First-principles data

AlCrF5 (Immm) was studied in r2SCAN+DMFT at 600 K, where its DMFT fractional weight of one magnetic ion species in the states at the poorer gap edge equals 93 % and its mean persistent Cr moment (DMFT) equals 3.95 μ_B. MgNiAs2O6 (P1) (double counting: following, bands: r2scan, kelvin: 600) was studied in r2SCAN+DMFT at 600 K, where its DMFT fractional weight of one magnetic ion species in the states at the poorer gap edge equals 10 %. Mg3NiO4 (Pm-3m) was studied in r2SCAN+DMFT at 600 K, where its DMFT fractional weight of one magnetic ion species in the states at the poorer gap edge equals 41 %. V3O5 (P2/c) was studied in r2SCAN+DMFT at 600 K, where its DMFT fractional weight of one magnetic ion species in the states at the poorer gap edge equals 46 %.